MN12-L gives strontium metatantalate (P4/mmm) (ε_biax = +2% in the (001) plane) (remark: doubtful) a mean electron effective mass of 0.44 m_e.

SCAN gives Cu3TaS3Te (R3m) a mean electron effective mass of 1.14 m_e.

LMBJ gives Mg3In2O6 (R3m) a mean electron effective mass of 0.55 m_e.

r2SCAN+D3(BJ) predicts that β-PbO (Pbcm) (at 0.5 GPa) has a mean electron effective mass of 0.33 m_e.